First-principles data

Formula	Symmetry	Case	Theory	Remark	Result
LiTa<sub>3</sub>Os<sub>4</sub>	No. 123	(312) facet	r²SCAN	-	work function φ 4.1 eV
RhSF	No. 131	(101) facet	r²SCAN	perhaps lowered by a distortion	E<sub>surf</sub> 0.9 J m⁻²
CuGaTe<sub>2</sub>	No. 33	(100) facet	r2SCAN+rVV10	-	E<sub>surf</sub> 0.5 J m⁻²
WNi<sub>6</sub>Sb	No. 164	-	r²SCAN	-	volume per atom 12 Å3/atom
K<sub>2</sub>Sc<sub>6</sub>Te<sub>9</sub>	No. 193	-	r2SCAN+rVV10	-	mass density 4.65 g cm⁻³; decomposition energy (negative if stable) 30 meV/atom; cohesive energy per atom 4.36 eV/atom; DOS at the Fermi level 0.42 per eV per atom
UTa3	Fm-3m	-	r2SCAN+rVV10	-	magnetic moment per atom 0.0 Bohr magnetons per atom
VGaAl<sub>2</sub>	No. 139	-	r2SCAN+rVV10	-	mass density 5.05 g cm⁻³; decomposition energy (negative if stable) 90 meV/atom; cohesive energy per atom 4.09 eV/atom; DOS at the Fermi level 0.46 per eV per atom
MgGa<sub>2</sub>Te<sub>4</sub>	No. 82	-	HSE	-	magnetic moment per atom 0.0 Bohr magnetons per atom
ordered LiGa<sub>0.5</sub>Al<sub>0.5</sub>O<sub>2</sub>	No. 166	-	r²SCAN	-	electron band mass 0.56 m_0
Pb<sub>3</sub>TiO<sub>5</sub>	No. 4	-	HSE	-	calculated band gap E<sub>g</sub> 3.6 eV
Heusler ScCu<sub>2</sub>Ga	-	-	r²SCAN	-	formation enthalpy -0.4 eV/atom
KIn<sub>3</sub>Ga<sub>2</sub>O<sub>8</sub>	No. 166	-	r²SCAN	-	magnetic moment per atom 0.0 Bohr magnetons per atom
PbV<sub>2</sub>O<sub>7</sub>	No. 163	-	r2SCAN+U	-	formation enthalpy -1.9 eV/atom
ZnAlON	Pca21	-	r²SCAN	-	magnetic moment per atom 0.0 Bohr magnetons per atom
WB<sub>6</sub>O<sub>12</sub>	No. 148	-	r²SCAN	with most of the surface rearranged	dominant facet family's share of the equilibrium crystal shape (ECS) area 89 %
CuBe2GaTe4	I-4	-	HSE	-	volume per atom 25 Å3/atom